DFT results

- Cs3Tb3PuS8 (R-3m): r2SCAN+rVV10 total magnetic moment μ_tot excluding 4f electrons 4 μB per formula unit, magnetisation excluding the 4f contribution 0.10 T
- Na4Pm3PuS8 (R-3m): r²SCAN total magnetic moment μ_tot excluding 4f electrons 5 μB per formula unit, magnetisation excluding the 4f contribution 0.15 T
- PrFeGe2O7 (P2_1/c): r2SCAN+U total magnetic moment μ_tot excluding 4f electrons 0.00 μB per formula unit
- Cs3Pm3NpS8 (R-3m): r2SCAN+rVV10 total magnetic moment μ_tot excluding 4f electrons 0.00 μB per formula unit
- Pr2Co15Ga2 (R-3m): r²SCAN total magnetic moment μ_tot excluding 4f electrons 23.90 μB per formula unit, magnetisation excluding the 4f contribution 1.10 T, P(E_F) in % without 4f magnetic moments -51
- NdFe4B4 (P42/n): r²SCAN total magnetic moment μ_tot excluding 4f electrons 0.00 μB per formula unit
- HoCrB4 (Pbam): r²SCAN total magnetic moment μ_tot excluding 4f electrons 0.00 μB per formula unit
- Sm2MnGa6 (Fm-3m): r²SCAN total magnetic moment μ_tot excluding 4f electrons 2.66 μB per formula unit, magnetisation excluding the 4f contribution 0.18 T, P(E_F) in % without 4f magnetic moments 3
- orthorhombic TmMnO3: r2SCAN+U total magnetic moment μ_tot excluding 4f electrons 4 μB per formula unit, magnetisation excluding the 4f contribution 0.85 T
- Dy2FeC4 (Ibam): r²SCAN total magnetic moment μ_tot excluding 4f electrons 0.00 μB per formula unit
- Nd2Co5B2 (Cmcm): r²SCAN total magnetic moment μ_tot excluding 4f electrons 1.58 μB per formula unit, magnetisation excluding the 4f contribution 0.16 T, P(E_F) in % without 4f magnetic moments -5
- Sr2Pb2HoCu3O8 (P21/c): r2SCAN+U total magnetic moment μ_tot excluding 4f electrons 0.00 μB per formula unit
- Sm3ReO7 (Amm2): r²SCAN total magnetic moment μ_tot excluding 4f electrons 0.00 μB per formula unit
- HoCo5P3 (Pnma): r²SCAN total magnetic moment μ_tot excluding 4f electrons 0.00 μB per formula unit
- Ho3ReB7 (Cmcm): r²SCAN total magnetic moment μ_tot excluding 4f electrons 0.24 μB per formula unit, magnetisation excluding the 4f contribution 0.022 T, P(E_F) in % without 4f magnetic moments -49
- TbCu3Fe4O12 (Im-3): r2SCAN+U total magnetic moment μ_tot excluding 4f electrons 0.00 μB per formula unit
- Sm2USe5 (Pnma): r2SCAN+rVV10 total magnetic moment μ_tot excluding 4f electrons 0.00 μB per formula unit
- K3Tm3NpS8 (R-3m): r2SCAN+rVV10 total magnetic moment μ_tot excluding 4f electrons 0.00 μB per formula unit
- Tb2FeGa8 (P4/mmm): r²SCAN total magnetic moment μ_tot excluding 4f electrons 0.00 μB per formula unit
- Nd2Tc2O7 (Fd-3m): r²SCAN total magnetic moment μ_tot excluding 4f electrons 0.00 μB per formula unit
- HoCr2Si2 (I4/mmm): r²SCAN total magnetic moment μ_tot excluding 4f electrons 0.00 μB per formula unit
- HoTiSi (P4/nmm): r²SCAN total magnetic moment μ_tot excluding 4f electrons 0.48 μB per formula unit, magnetisation excluding the 4f contribution 0.092 T, P(E_F) in % without 4f magnetic moments -29